Simulation summary

rutile TiO2 supercell (8 formula units) containing 1 oxygen vacancy and 2 Al substituting for Ti, lowest arrangement found, (101) film strained 50% of the way to the lattice of IrO2, space group P1, the ideal rutile cell's axes by PBEsol (remark: the same calculation in r2SCAN+rVV10 missed its lab check; r2SCAN+rVV10 missed a lab check of how strain shifts anatase's soft mode; undoped rutile TiO2 comes out much too soft) => frequency of the soft mode polarized along a 264 cm-1, polar soft-mode frequency ω_SM along b 264 cm-1, soft-mode frequency along the c axis 128 cm-1, relative contribution of the soft mode to the lattice dielectric constant along a 0.16, proportion of the ionic dielectric response along b arising from the soft phonon 0.17, soft-mode dielectric strength normalised to the sum over all polar phonons (E ∥ c) 0.41